At the PBE0 level, the complex formed by an interstitial fluorine atom and a nitrogen-for-oxygen substitution in monoclinic hafnium dioxide (P21/c) (remark: N_O–F_i can rearrange into a lower defect; F_i can rearrange into a lower defect) shows a binding energy (positive if they attract) (N_O(-1) + F_i(-1) → N_O–F_i(-2)) of -0.12 eV.